Calculated properties

Crystal, Space group, experiment, Theory, Formation energy per atom [eV/atom]
tristrontium diphosphide, "Ia-3, no. 206", Sr3P2 (phase not stated): formation enthalpy -152 kcal/mol (298 K), r2SCAN, -1.25
C40 tantalum digermanide, -, -, r2SCAN, -0.19